First-principles data

| Crystal | Space group | Case | Theory | Result |
|---|---|---|---|---|
| Cu2YGe2 | I4/mmm | - | DFT (r2SCAN) | ratio of the second-largest to the largest principal plasma energy 1; solar absorptance of a flat surface 44 %; light transmittance τ_v of a layer of thickness 10 nm under daylight illumination 30 %; localized surface plasmon resonance quality factor −ε_1/ε_2 at 633 nm 0.07; reflectance at 633 nm 50 %; ΔR between polarizations at 633 nm 14 points |
| Al2ZnLi3(100) | I4_1/amd | - | DFT (r2SCAN) | WF 3.99 eV |
| Er4GeS2 | Cmcm | - | DFT (r2SCAN) | average volume per atom 22.7 Å3/atom |
| Ti4BN3 | Cmcm | spin-orbit: if heavy | linear response in r²SCAN | EPC constant λ 0.68 |